First-principles data

Crystal, System, Theory, Remark, ¹⁷O quadrupole coupling C_Q (eQV_zz/h) [MHz], Electric field gradient asymmetry parameter
a-InGaZnO4 at a low density of 5.53 g/cm³, "O atom (bonded to 2 Ga and 1 Zn at 1.83 to 2.02 Å), melt-quench model no. 8, without defects", r2SCAN, such values missed their lab check; a learned potential made the glass, 4.67, 0.59